A C substitutional on O in HfZrO4 (P-1) (an ordered alloy, on the 2i site with 1 Hf + 2 Zr + 1 O neighbours at a mean 2.20 Å, with the pure elements as reservoirs) was studied in rev-vdW-DF2 with HSE06 band edges (remark: not checked against measurements), where its defect formation enthalpy with the Fermi energy at midgap equals 8.49 eV and its q minimizing the formation energy E_f(q) at EF = Eg/2 above the VBM equals 3 e.
A Si substitutional on S in wurtzite CdS (P6_3mc) (with the pure elements as reservoirs) was studied in rev-vdW-DF2 with HSE06 band edges (remark: not checked against measurements), where its defect formation enthalpy with the Fermi energy at midgap equals 4.18 eV and its q minimizing the formation energy E_f(q) at EF = Eg/2 above the VBM equals 0.00 e.
Within r2SCAN with HSE06 band edges, a Be substitutional on Si in 4H-SiC (P6_3mc) (on the 2b site with 4 C neighbours at a mean 1.89 Å, with the pure elements as reservoirs) (remark: a lower state may be missing; not checked against measurements) is found to have a defect formation enthalpy with the Fermi energy at midgap of 2.76 eV and a q minimizing the formation energy E_f(q) at EF = Eg/2 above the VBM of -2 e.
P on O's site in ZrO2 (Pca21) (on the 4a site with 3 Zr + 1 O neighbours at a mean 2.23 Å, with the pure elements as reservoirs) was studied in r2SCAN with HSE06 band edges (remark: not checked against measurements), where its defect formation enthalpy with the Fermi energy at midgap equals 7.56 eV and its q minimizing the formation energy E_f(q) at EF = Eg/2 above the VBM equals 3 e.